Q: What does r²SCAN give for a neutral K vacancy (site 1 of 2) in RbK2LaI6 (R3) (30-atom cell)?
A: The mean outward shift of the defect site's first shell of neighbours is -0.025 Å and the largest shift of a host atom is 2.443 Å.

Task: estimate the TM result for arsenic incorporated on the scandium sublattice (AsSc) in monoclinic wolframite scandium niobate (1 of 4 replaced) (remark: doubtful: it includes the strain energy of another functional's geometry).
Answer: substitution energy 7.12 eV

Q: What does GGA-PBEsol give for the (001) surface plane of GdFeO3-type VYO3 (7.8 Å thick)?
A: The work function is 3.14 eV.

Task: estimate the HSE result for a sheet of Sb4SSeTe4 (remark: doubtful).
Answer: ionization potential 5.17 eV

Q: What does HSE give for the (11-20) surface plane of NbTaCr2C4 (R-3m, rhombohedral) (7.7 Å thick)?
A: The magnetic moment is 0.62 μB/atom.

Task: estimate the PET-OMat-S (machine-learned potential) result for the (10-11) surface plane of Fe7W6 (R-3m, rhombohedral) (12.0 Å thick).
Answer: surface energy 3.26 J/m2

Q: What does r2SCAN+D3(BJ)-ATM give for lithium incorporated on the magnesium sublattice (Li_Mg) in VMgI4 (R-3m, rhombohedral) (1 of 4 replaced) (remark: doubtful: the moment doesn't fit the electron count, so bands are partly filled on this k-mesh)?
A: The net spin moment of the cell is 11.19 μB and the largest spin moment on one atom is 2.734 μB.

Task: estimate the r²SCAN result for a (100) film of HgCd2Te3 (film thickness ca. 14 Å, Miller–Bravais indices {11-20} in the underlying hexagonal lattice).
Answer: electron affinity 3.98 eV

Task: estimate the HSE result for the (111) surface of L12 YPd3 (Pm-3m) (11.7 Å film).
Answer: work function 3.99 eV

Task: estimate the HSE result for a neutral strontium monovacancy (VSr) in Sn2Rh2Sr (P4/nmm, tetragonal) (pure-element reservoirs, 30-atom supercell) (remark: doubtful: it includes the strain energy of another functional's geometry).
Answer: formation energy 3.46 eV

Task: estimate the r²SCAN result for the (001) surface plane of Ni2Fe (I41/amd, tetragonal) (10.5 Å thick).
Answer: magnetic moment 1.46 μB/atom

Task: estimate the r²SCAN result for a neutral aluminum monovacancy (VAl) (site 3 of 3) in Al3GaCu2 (P-4m2, tetragonal) (pure-element reservoirs, 48-atom supercell) (remark: doubtful).
Answer: formation energy 2.12 eV

Task: estimate the DFT-LDA result for a neutral barium monovacancy (VBa) in In4AgPd3Ba2 (C222, orthorhombic) (pure-element reservoirs, 30-atom supercell) (remark: doubtful: it includes the strain energy of another functional's geometry).
Answer: formation energy 3.76 eV

Task: estimate the r2SCAN+D3(BJ) result for a neutral N interstitial in MgAu6Zn5 (C2/m) (24-atom cell).
Answer: density of states within about 0.4 eV of the Fermi level 0.235 states/eV per atom

Task: estimate the r²SCAN result for the (100) surface plane of Al2Ni (Immm, orthorhombic) (4.7 Å thick).
Answer: density of states within about 0.2 eV of the Fermi level 0.365 states/eV per atom

Task: estimate the SevenNet-l3i5+D3(BJ) (machine-learned potential) result for chalcopyrite silver aluminum sulfide.
Answer: formation energy -0.82 eV/atom